First-principles data

SrSiH6 (R-3, no. 148) | G0W0@r²SCAN (with r²SCAN's spin-orbit coupling added) | calculated least direct gap by G0W0 with spin-orbit coupling: 5.27 eV | calculated excess of the least direct gap over the band gap by G0W0 with spin-orbit coupling: 0.98 eV
CsPbF3 (R3c) | G0W0@r²SCAN (with r²SCAN's spin-orbit coupling added) | calculated least direct gap by G0W0 with spin-orbit coupling: 5.23 eV | calculated excess of the least direct gap over the band gap by G0W0 with spin-orbit coupling: 0.02 eV
LiZnPS4 (I-4, no. 82) | G0W0@r²SCAN (with r²SCAN's spin-orbit coupling added) | calculated least direct gap by G0W0 with spin-orbit coupling: 4.99 eV | calculated excess of the least direct gap over the band gap by G0W0 with spin-orbit coupling: 0.42 eV
β-CsSiH3 | G0W0@r²SCAN (with r²SCAN's spin-orbit coupling added) | calculated least direct gap by G0W0 with spin-orbit coupling: 4.05 eV | calculated excess of the least direct gap over the band gap by G0W0 with spin-orbit coupling: 0.26 eV
Cs2AuN3 (P4/mbm, no. 127) | G0W0@r²SCAN (with r²SCAN's spin-orbit coupling added) | calculated least direct gap by G0W0 with spin-orbit coupling: 4.84 eV | calculated excess of the least direct gap over the band gap by G0W0 with spin-orbit coupling: 0.00 eV
Rb2PtCl6 (Fm-3m, no. 225) | G0W0@r²SCAN (with r²SCAN's spin-orbit coupling added) | calculated least direct gap by G0W0 with spin-orbit coupling: 4.14 eV | calculated excess of the least direct gap over the band gap by G0W0 with spin-orbit coupling: 0.00 eV
RbSbF4 (P2_1/m, no. 11) | G0W0@r²SCAN (with r²SCAN's spin-orbit coupling added) | calculated least direct gap by G0W0 with spin-orbit coupling: 7.26 eV | calculated excess of the least direct gap over the band gap by G0W0 with spin-orbit coupling: 0.02 eV
Cs2TeO3 (P-3, no. 147) | G0W0@r²SCAN (with r²SCAN's spin-orbit coupling added) | calculated least direct gap by G0W0 with spin-orbit coupling: 6.12 eV | calculated excess of the least direct gap over the band gap by G0W0 with spin-orbit coupling: 0.13 eV
Ra2AsCl (R-3m, no. 166) | G0W0@r²SCAN (with r²SCAN's spin-orbit coupling added) | calculated least direct gap by G0W0 with spin-orbit coupling: 2.14 eV | calculated excess of the least direct gap over the band gap by G0W0 with spin-orbit coupling: 0.07 eV
Ba3Zn2As2O2 (R-3m, no. 166) | G0W0@r²SCAN (with r²SCAN's spin-orbit coupling added) | calculated least direct gap by G0W0 with spin-orbit coupling: 1.70 eV | calculated excess of the least direct gap over the band gap by G0W0 with spin-orbit coupling: 0.65 eV
BaS2 (I4/mcm, no. 140) | G0W0@r²SCAN (with r²SCAN's spin-orbit coupling added) | calculated least direct gap by G0W0 with spin-orbit coupling: 3.28 eV | calculated excess of the least direct gap over the band gap by G0W0 with spin-orbit coupling: 0.33 eV
KBaSb (P63/mmc) | G0W0@r²SCAN (with r²SCAN's spin-orbit coupling added) | calculated least direct gap by G0W0 with spin-orbit coupling: 1.32 eV | calculated excess of the least direct gap over the band gap by G0W0 with spin-orbit coupling: 0.24 eV